compound  symmetry  case  theory  remark  result  experimental value
Rb2NaNiF6  Fm-3m  -  r2SCAN+U  -  maximum on-site magnetic moment 2.23 Bohr magnetons; saturation magnetic polarisation J$_{s}$ 0.24 T  -
tetragonal chromium monoboride  -  ISPIN = 1  r2SCAN  -  E$_{f}$ -0.4 eV per atom  CrB (orthorhombic, Cmcm): formation enthalpy -75.4 kJ/mol
Sc2Sn3I8Br4  P-1  -  r2SCAN+rVV10  -  computed energy band gap 1.9 eV  -
Sc3UN4  I4/mmm  -  r2SCAN  -  net magnetization 0.0 μB/atom  -
YBS3  R-3c  -  r2SCAN  -  E$_{f}$ -1.4 eV per atom  -
CaHgF4  I41/amd  -  r2SCAN+rVV10  -  E$_{f}$ -3.0 eV per atom  -
YCu$_{3}$P$_{2}$  P$\bar{3}$m1  -  r2SCAN  -  calculated density 6.35 g/cc; decomposition energy ΔE$_{d}$ (compound minus competing phases) 54 meV atom⁻¹; cohesive energy 4.41 eV per atom; DOS(E$_{F}$) 0.06 per eV per atom  -
YWO$_{4}$Br  P$\bar{1}$  compare: mixture  RPBE against the same mixture  -  E$_{RPBE}$(compound) − E$_{RPBE}$(competing-phase mixture) -65 meV atom⁻¹  -
RbTl$_{4}$Cl$_{5}$  Cmcm  -  r2SCAN+rVV10  -  E$_{f}$ -1.4 eV per atom  -
FeRhAs  Pnma  -  r2SCAN  -  calculated density 9.42 g/cc; cohesive energy 4.53 eV per atom; DOS(E$_{F}$) 0.285 per eV per atom  -
CsVH$_{3}$  Ama2  -  r2SCAN+rVV10  -  maximum on-site magnetic moment 1.91 Bohr magnetons; saturation magnetic polarisation J$_{s}$ 0.00 T; energy advantage of parallel spin alignment over the best alternative arrangement -46 meV per magnetic atom  -
YbPtIn$_{2}$  Cmcm  -  PBE  -  net magnetization 0.0 μB/atom  -
TbBi$_{2}$O$_{4}$I  P4/mmm  -  PBE  4f moments left out  net magnetization 0.0 μB/atom  -
LuO(OH)  Pmn21  -  r2SCAN+rVV10  -  calculated density 8.03 g/cc; cohesive energy 6.02 eV per atom  -
perovskite MgNi$_{3}$C  -  -  r2SCAN  -  volume 11 Å3/atom  -
LiAgCoF$_{6}$  P4$_{2}$nm  -  r2SCANh  -  net magnetization 0.0 μB/atom  -